Hf2Zr2C3N (R-3m), neutral O_{i}, 32 atoms/cell; PBEsol; DOS within ~0.4 eV of E_F 0.188 states/eV per atom
Zr3SiO8 (P-43m), neutral Si vacancy, 48-atom cell; r2SCAN; theoretical maximum bandgap in the neighbourhood of the Fermi energy 2.905 eV; theoretical energy of the lowest unoccupied state relative to the highest occupied state 0.439 eV